We ran r²SCAN on Al at the Σ5 [001] symmetric tilt grain boundary with (210) boundary plane in fcc Cu (substitutional solute on the Cu site, 3.5 atoms nm⁻²) and found that its shortest Al-Cu distance is 2.63 Å, its Bader charge of the Al solute is 1.41 e and its expansion normal to the boundary, relative to the clean one is 0.11 Å.
When an O atom (bonded to 1 In and 3 Zn at 1.99 to 2.16 Å) in indium zinc oxide (amorphous, 1 In per 5 Zn) (no defects, quench #1) is calculated with LAK on r2SCAN geometries (remark: such values missed their lab check; a learned potential made the glass), the quadrupole coupling C_Q of ¹⁷O is 3.86 MHz.
We ran r2SCAN+rVV10//rev-vdW-DF2 on the reaction Rh(EtCp)(chd)* + O* → Rh(cyclo[C(CHCH3)CHCHCHCH])(chd)* + OH* on Rh(211) (chd: 1,3-cyclohexadiene) (remark: this method puts whole depositions too far uphill; the slab's lower magnetic state isn't used) and found that its reaction energy (each species adsorbed separately) is -1.62 eV.
When the second transition state in the aqueous cleavage of the Si-Si bond of SiH(SiH3)2-SiH3 (a cluster model of silicon) by two HF (3 further explicit waters, etchant at 1 mol/L, its parts already together, associative path; at this point: Si-Si breaks and H transfer) is calculated with ωB97M-V/SMD//B3LYP-D4, the Si-Si Wiberg bond order (bond to the leaving group) is 0.13, the intrinsic atomic orbital charge on the central Si is 0.68 e and the intrinsic atomic orbital charge on the leaving Si is -0.11 e.
When a 3-layer stack of BN in Ab Bc Cb stacking (sites lettered from the bottom, anions in capitals) is calculated with rev-vdW-DF2 with spin-orbit coupling (remark: not checked against measurements), the share of the conduction band minimum on layer 2 from the bottom is 51 % and the share of the conduction band minimum on layer 3 from the bottom is 34 %.
When an antiparallel bilayer of SnSe2 on ZrSe2 in AbC CbA stacking (stacking listed bottom to top, anions in uppercase, layers strained to a common in-plane lattice constant) is calculated with HSE06-D3(BJ) on r2SCAN+rVV10 geometries (remark: not checked against measurements; sensitive to the layer spacing, which this method didn't relax), the energy relative to AbC AcB stacking is 131.45 meV per unit cell.
When the clean In2O3(111) surface of the bixbyite phase (simulation cell with a 1.78 nm² cross-section parallel to the surface) is calculated with HSE06//r2SCAN+rVV10, the highest occupied level of the slab (relative to vacuum) is -7.18 eV and the lowest unoccupied level of the slab (relative to vacuum) is -4.80 eV.
We ran r2SCAN ΔSCF on a Pt atom (bonded to 1 O at 2.17 Å and 8 Pt at 2.63 to 2.93 Å; in the electrode's outer plane) in a stack of amorphous SiO2 between Pt(111) electrodes (remark: atoms' shifts narrowly missed their lab check; one small model of the interface; the stack has a lower, rebuilt form) and found that its core-level Pt 4f binding-energy shift (relative to the mean line inside the electrode) is 0.04 eV.